First-principles data

| formula | system | functional | remark | binding energy of the W 4f7/2 photoemission line (zero at the Fermi level, calibrated using one measured line) [eV] | W 4f7/2 BE shift from the substrate signal [eV] |
|---|---|---|---|---|---|
| clean W(110) surface | surface W atom (bonded to 10 W, and to N of the adsorbate; 0.1 Å above the adsorbate-free surface's top heavy atom) beside intact adsorbed SiMe3(NEt2), at a coverage of 0.88/nm² | PBEsol ΔSCF on r²SCAN+rVV10 geometries | its lab check passed, but had no case like this | 31.30 | -0.10 |